Simulation summary

With HISS, we obtain for an interstitial O2 in amorphous InGaZnO_x (In:Ga:Zn = 1:4:1) (EF = E_CBM, with respect to O2(g), site bordering a void, geometry at charge 0: spin-triplet O2, both O atoms without metal bonds) (remark: a learned potential made the glass; not checked against measurements, and a related check on crystals missed; without dispersion; one site in one model) a formation energy (charge 0) of 1.32 eV, a formation energy (charge -1) of 0.17 eV and a formation energy (charge -2) of -0.98 eV.
With optB88-vdW//rev-vdW-DF2, we obtain for cyclo[C(CCH3)CCHCHCH]* on Ni/Si-terminated NiSi(111) (remark: the same calculation in rev-vdW-DF2 missed its lab check) a formation energy (against CH4(g) and H2(g)) of 6.99 eV.
Calculations on Mo(NH2)F6 adsorbed on the Mo/N-terminated (001) surface of β-Mo2N with RPBE//rev-vdW-DF2 (remark: the same calculation in rev-vdW-DF2 missed its lab check) yield a formation energy (against Mo(s), HF(g), NH3(g) and H2(g)) of -3.87 eV.
With r2SCAN+rVV10//rev-vdW-DF2, we obtain for Ir(CH2CHCCH2) on Ir(211) (remark: the same calculation in rev-vdW-DF2 missed its lab check) a formation energy (against Ir(s), CH4(g) and H2(g)) of 3.02 eV.